We ran r2SCAN on a Zn atom (bonded to 4 O; 3.92 Å from the defect) at an O vacancy (charge 0; the missing O was bonded to 1 In, 1 Ga and 2 Zn; nearest metals Ga at 1.7 Å, Zn at 1.7 Å, In at 2.6 Å, Zn at 2.8 Å and Ga at 3.7 Å) in a-InGaZnO₄ (cooling rate 3 K/ps) (remark: such values missed their lab check; a learned potential made the glass) and found that its QCC C_Q for Zn-67 is 22.7 MHz and its η_Q is 0.59.